With PBE0-D3(BJ)//ωB97X-D3(BJ), we obtain for a reaction intermediate along the gas-phase insertion pathway from TiI4 and SiH2 to Ti(SiH2I)I3 (S = 0, new bonds formed and old bonds not yet broken) (remark: not checked against measurements) a H_rel (298 K, separated reactants as zero) of -147.4 kJ/mol.
Calculations on a Ga atom (bonded to 4 O; 3.59 Å from the defect) at an O vacancy holding one H (charge +1; as H on metal; the missing O was bonded to 1 In and 3 Zn; nearest metals Zn at 1.9 Å, Zn at 2.0 Å, In at 2.0 Å, Zn at 2.8 Å and Zn at 3.3 Å) in amorphous form of InGaZnO4 with r²SCAN (remark: such values missed their lab check; a learned potential made the glass; includes a lasting rearrangement of the glass) yield a C_Q(⁷¹Ga) of 16.5 MHz and a ηQ of 0.65.
Calculations on RbCu4Se3 (rubidium copper selenide) [P4/mmm, No. 123] (at the r2SCAN equilibrium geometry) with LAK + Boltzmann transport with a constant mean free path (remark: the same calculation in r2SCAN missed its lab check; so anisotropic that a polycrystal's value can lie far from the mean) yield an ordinary RH at 295 K (H ∥ a, low-field limit, negative if electron-like) of 13.4 ×10⁻¹⁰ m³/C, a low-field ordinary Hall coefficient RH at 295 K for B ∥ c of 7.53 ×10⁻¹⁰ m³/C and an orientation-averaged normal Hall coefficient at 295 K (low field, negative for n-type conduction) of 11.5 ×10⁻¹⁰ m³/C.
Calculations on the reaction Mo(C6H6)* → Mo* + C6H6* on Si-terminated Mo3Si(110) with optB88-vdW//rev-vdW-DF2 (remark: this method puts whole depositions too far uphill) yield a reaction energy at infinite separation of the adsorbed species of 1.64 eV.